{"formula": "monoclinic hafnium(IV) oxide", "sg": "P2_1/c, no. 14", "case": "nearest-neighbor Si_Hf–V_O pair, 3-fold Hf-coordinated O site, mean distance 2.08 Å, total magnetic moment 0 μB for q = +2 and 1 μB for q = +1", "xc": "HSE06", "remark": "one charge is never the lowest (negative U); the host also self-traps holes; such barriers missed their lab check, and real ones can be far lower", "classical hole trapping barrier from configuration-coordinate potential energy curves, defect charge +1 before capture [eV]": 1.98, "non-radiative hole-capture barrier by Marcus theory, starting from charge state +1 [eV]": 1.57}